Q: What does rev-vdW-DF2 give for N2O* → NO* + N* on Mo(110) already carrying 2.9 × 10¹⁴ (CH3)3CN/cm² (1.75 nm² cell) (remark: this method missed its lab check on clean surfaces' barriers; the clean surface's cell may differ in width; the clean surface's value is doubtful)?
A: The energy of the transition state less that on the clean surface, both relative to the gas is 0.03 eV.

Task: estimate the r2SCAN+rVV10//rev-vdW-DF2 result for the reaction N2H4* → 2 NH2* on Ru(0001) precovered with 1.9 (MeCp) per nm² (1.59 nm² cell) (remark: the same calculation in rev-vdW-DF2 missed its lab check on clean surfaces' barriers; the clean surface's cell may differ in width).
Answer: energy of the transition state less that on the clean surface, both relative to the gas 0.64 eV

Task: estimate the rev-vdW-DF2 result for H2O2* → 2 OH* on CH2CHCH2-precovered Rh(111) (3.0 CH2CHCH2/nm²) (1.01 nm² cell) (remark: this method missed its lab check on clean surfaces' barriers; the clean surface's value is doubtful).
Answer: energy of the transition state less that on the clean surface, both relative to the gas 0.03 eV

Q: What does r2SCAN+rVV10//rev-vdW-DF2 give for the reaction Ir(CH2CHCHCH2)(Cp)* + O* → Ir(cyclo[CCHCHCHCH])(CH2CHCHCH2)* + OH* on Ir(211) precovered with 7.7 O per nm² (1.82 nm² cell) (remark: the same calculation in rev-vdW-DF2 missed its lab check on clean surfaces' barriers; the clean surface's cell may differ in width)?
A: The energy of the transition state less that on the clean surface, both relative to the gas is 2.68 eV.